Compound  System  Theory  Remark  ⁷¹Ga QCC (C_Q) [MHz]
low-density amorphous InGaZnO4 (5.24 g/cm³)  Ga atom (bonded to 4 O; 3.40 Å from the defect) at an O vacancy (charge 0; the missing O was bonded to 2 In and 2 Zn; nearest metals In at 1.5 Å, Zn at 2.3 Å, In at 2.3 Å, Zn at 3.3 Å and Ga at 3.4 Å)  LAK on r2SCAN geometries  such values missed their lab check; a learned potential made the glass  16.6